Computed values

HSE06 on r²SCAN geometries predicts that an O atom (bonded to 2 In and 1 Ga at 1.92 to 2.14 Å) in underdense amorphous InGaZnO4 of density 5.53 g/cm³ (sample 4, generated by quenching, no defect introduced) (remark: such values missed their lab check; a learned potential made the glass) has a quadrupole coupling C_Q of ¹⁷O of 5.06 MHz.